Calculated properties

GaAl3BAs5 (R3m) (-0.75% biaxial strain in the (0001) plane) was studied in RS-DDH, where its theoretical lowest direct band-gap energy E_dir equals 0.819 eV.
Within r²SCAN, tetragonal ordered Ta₁.₅Nb₀.₅Mo (P4/mmm) is found to have a cell volume per atom of 17.1 Å3/atom.
rhombohedral CaIn₂PbBr₆ (R3) (uniaxial [0001] strain of +3%, laterally clamped) was studied in HSE, where its theoretical band gap equals 3.87 eV.
Within r²SCAN, trigonal MgSc₂GeO₆ (P3̄m1) ((0001) biaxial strain, ε = +1.6%) is found to have a ΔE vs. the undeformed cell of 3.700 meV/atom and a half-trace of the in-plane stress tensor (compression negative) of 3.042 GPa.
Within GGA-PBEsol, monoclinic NiAgCu₂ (P2/m) (remark: without LO-TO splitting) is found to have a highest phonon wavenumber at q = 0 (without LO–TO splitting) of 274 cm⁻¹.
Within r2SCAN+D3(BJ), CaSn2Sb (P4/mmm) (-4.5% biaxial strain in the (001) plane) is found to have a DOS within ~0.2 eV of EF of 0.455 states/eV per atom and a half-trace of the in-plane stress tensor (compression negative) of -3.403 GPa.
Ti3W5 (Im-3m) was studied in HSE, where its theoretical band gap equals 0.00 eV.
CsOsF6 (R-3) was studied in G0W0+BSE, where its lowest direct exciton binding energy equals 5.005 eV, its EX (lowest bright state) equals 5.968 eV and its refractive index at 589 nm including excitonic effects equals 1.456.